DFT results

| compound | space group | case | functional | remark | anisotropic component (A∥ − A_iso)/2 of the ⁹¹Zr hyperfine tensor [MHz] |
|---|---|---|---|---|---|
| HfZrO4 | Pc | platinum replacing hafnium, polar orthorhombic phase, Hf and Zr in alternate (001) planes, charge -3, spin 1/2, about C1 symmetry, nucleus: Zr with 7 O at 2.07 to 2.32 Å, 3.9 Å from the atom with the most spin | r²SCAN on HSE06 geometries | hardly checked against measurements for such a metal; this charge is never the stable one; the isotropic part lacks core polarization; in a test radical the isotropic part was over 25% off the all-electron value | -1.67 |